We ran transition-state theory on optB88-vdW//r2SCAN+rVV10 on the reaction HexSH → C6H13S* + H* (by S-H scission, opening one of the surface's Si-O bonds; HexSH = hexanethiol) on methylated amorphous SiO2 as a model for SiOCH, with 2.8 Si–CH3 nm⁻² and 1.4 OH nm⁻² (1.45 nm² cell, gas at 10 Pa) (remark: r2SCAN+rVV10 missed its lab check on sticking probabilities; one patch of a glass that a learned potential made; the product can fall back, so it assumes a further step that takes 1 s; the slab may have a lower form; with estimated vibrations) and found that its log10 of the net turnover frequency in s⁻¹ at 150 °C, neglecting competing reactions is -23.2, its log10 of the net turnover frequency in s⁻¹ at 250 °C, neglecting competing reactions is -21.6, its log10 of the net turnover frequency in s⁻¹ at 350 °C, neglecting competing reactions is -20.5 and its log10 of the net turnover frequency in s⁻¹ at 450 °C, neglecting competing reactions is -19.7.
We ran transition-state theory on r2SCAN+rVV10 on the reaction N-H* + Ru(cymene)(chd) → N-Ru(cymene)(chd·H)* (Ru(cymene)(chd) = (1,3-cyclohexadiene)(p-cymene)ruthenium) at a full inhibitor layer of acetic acid (bound by AcOH + NH2* → C2H3O2* + NH3; 4.3 per nm²) on amorphous Si3N4 with 4.3 NH2 and 4.3 NH per 100 Å² of surface (1.16 nm² cell, gas at 10 Pa) (remark: not checked against measurements; a spectator ligand has slipped on or left its metal; its edge-sharing tetrahedra may be unusually reactive; one patch of a glass that a learned potential made; the product can fall back, so it assumes a further step that takes 1 s; the slab has a lower form; with estimated vibrations) and found that its log10 of the net turnover frequency in s⁻¹ at 150 °C, neglecting competing reactions is -27.6, its log10 of the net turnover frequency in s⁻¹ at 250 °C, neglecting competing reactions is -25.2 and its log10 of the net turnover frequency in s⁻¹ at 350 °C, neglecting competing reactions is -23.6.
When the reaction Ru(EtCp)2 → C14H17Ru* + H* (by C-H scission; Ru(EtCp)2 = bis(ethylcyclopentadienyl)ruthenium) at a full inhibitor layer of butylphosphonic acid (bound by BuPO3H2 → PC4H10O3* + ½ H2; 5.7 per nm²), less one molecule per cell, on pristine Ru(0001) (1.57 nm² cell, gas at 10 Pa) is calculated with transition-state theory on r2SCAN+rVV10 (remark: not checked against measurements; assumes that the H is carried off; the reference layer relaxed to a lower form; with estimated vibrations), the log10 of the net turnover frequency in s⁻¹ at 150 °C, neglecting competing reactions is -15.5, the log10 of the net turnover frequency in s⁻¹ at 250 °C, neglecting competing reactions is -12.9 and the log10 of the net turnover frequency in s⁻¹ at 350 °C, neglecting competing reactions is -11.0.
We ran transition-state theory on rev-vdW-DF2//r2SCAN+rVV10 on the reaction Hf(NEtMe)4 → C12H31HfN4* + H* (by C-H scission; Hf(NEtMe)4 = tetrakis(ethylmethylamido)hafnium) at a full inhibitor layer of acetic acid (bound by AcOH → C2H3O2* + ½ H2; 7.4 per nm²), less one molecule per cell, on bare W(110) (1.48 nm² cell, gas at 10 Pa) (remark: not checked against measurements; an unconfirmed saddle; assumes that the H is carried off; with estimated vibrations) and found that its log10 of the net turnover frequency in s⁻¹ at 150 °C, neglecting competing reactions is -24.6, its log10 of the net turnover frequency in s⁻¹ at 250 °C, neglecting competing reactions is -21.3 and its log10 of the net turnover frequency in s⁻¹ at 350 °C, neglecting competing reactions is -19.0.